DFT results

- Pt₆AuGa (P4/mmm): DFT-r2SCAN (remark: metallic, and in good metals electrons carry most of the heat) Pugh's ductility index (B/G) 5.58, longitudinal sound velocity 3.90 km/s, speed of sound (transverse waves) 1.49 km/s, average speed of sound 1.68 km/s, Debye temp. 202 K, minimal lattice thermal conductivity (k_min) 0.62 W/m·K